Calculated properties

Formula, System, Functional, Remark, Result
baddeleyite (ZrO₂), "Zrᵢ, M_tot = 0 μ_B at q = +4, M_tot = 1 μ_B at q = +3", HISS, an unsure charge correction; such values missed their lab check, vertical emission energy if radiative (electron capture at charge +4) 1.71 eV; vertical photoionization energy (electron release from charge +3) 3.52 eV
monoclinic HfO₂, "In_{Hf}-Lu_{Hf} associate, M_tot = 1 μ_B at q = -1, M_tot = 0 μ_B at q = -2, metastable state at q = -2", DD-r2SCAN, one charge is never the lowest (negative U); the pair isn't bound at some charges; such values missed their lab check, vertical emission energy if radiative (electron capture at charge -1) 3.76 eV
corundum (Al₂O₃), "N_{O}, M_tot = 1 μ_B at q = +4, M_tot = 0 μ_B at q = +3", DD-r2SCAN, it has rearranged away from the named sites; the same atoms are lower as another defect; an unsure charge correction; such values missed their lab check, vertical emission energy if radiative (electron capture at charge +4) 6.86 eV; vertical photoionization energy (hole release from charge +4) 3.29 eV